Calculated properties

crystal & system & functional & Ir-H distance (breaking bond) [Å] & Ir-H Mayer bond order (breaking bond) & Cl-H distance (forming bond) [Å] & Cl-H Mayer bond order (forming bond) \\
\hline
transition state on the gas-phase abstraction pathway from IrH(PF3)4 + Cl to Ir(PF3)4 + HCl & doublet PES & ωB97X-D3(BJ) & 1.71 & 0.47 & 1.74 & 0.32 \\